| crystal | space group | system | theory | result |
|---|---|---|---|---|
| Bi2InO4F | C2/m | - | SevenNet-l3i5 (machine-learned potential) | formation energy from the elements -1.53 eV atom⁻¹ |
| Ti3TaW4 | Cmm2 | (100) surface, 6.3 Å film | optB88-vdW | vacuum work function 3.91 eV |
| Ag$_{2}$TeO$_{3}$ | P2$_{1}$/c | (001)-oriented surface, slab thickness = 3.6 Å | r2SCAN | surface formation energy 0.25 J/m2 |
| Mg$_{2}$Cd$_{4}$S$_{4}$TeSe | Cm | - | HSE06 | average nearest-neighbor distance around Te (CN = 4) 2.749 Å; average nearest-neighbor distance around Se (CN = 4) 2.619 Å |